Calculated properties

* Sr9P5N [Cm]: hybrid DFT (HSE06) average nearest-neighbor distance around N (CN = 4) 2.673 Å, average nearest-neighbor distance around P (CN = 4) 3.023 Å
* CdSiAsN [I212121]: DFT (PBEsol) average nearest-neighbor distance around N (CN = 4) 2.157 Å